Computed values

We ran TASK on Pd substituting for Co in Ir2CoPt [P4mm] (1 in 8) and found that its DOS near EF (about ±0.4 eV) is 0.998 states/eV per atom, its spin polarization around the Fermi energy is -18.64 %, its total spin magnetic moment of the cell is 15.02 μ_B and its maximum spin magnetic moment on a single atom is 2.191 μ_B.

When the LaIr2GeSi (100) surface [I4mm] (film thickness 4.1 Å) is calculated with PBEsol, the DOS near EF (about ±0.2 eV) is 0.517 states/eV per atom.

When BaCuAs [P-6m2] is calculated with PBEsol, the C33 is 100.1 GPa, the C44 is 31.60 GPa, the polycrystalline Poisson's ratio ν (Hill average) is 0.240, the longitudinal sound velocity vl (polycrystalline) is 4.150 km s⁻¹, the isotropic aggregate VS is 2.428 km s⁻¹ and the Debye characteristic temperature from elastic data is 277.6 K.

We ran HSE06 on Zr substituting for Ag in AgCu2PS4 [Pmn21] (1 in 4) and found that its cell length a is 7.605 angstrom, its cell length b is 6.259 angstrom, its length of lattice vector c is 6.438 angstrom, its average of the 4 shortest interatomic distances from the doping site is 2.506 angstrom and its volumetric strain based on volume per atom is 1.327 %.